At the ωB97M-V/SMD//B3LYP-D4 with no outer waters level, the aqueous [NiBr$_{2}$(H$_{2}$O)$_{4}$] complex (octahedral, S = 1) shows a WBI of the Ni-Br bond of 0.28, a smallest Ni–O(water) Wiberg bond index (WBI) of 0.14 and a max Wiberg BO for Ni–aqua bonds of 0.16.